Calculated properties

We ran PBEsol on La3N3Ni2P2 (No. 139) and found that its formation energy from the elements is -1.31 eV atom⁻¹. We ran r2SCAN on Sr2TcO4 (I4/mmm) and found that its formation energy from the elements is -2.58 eV atom⁻¹.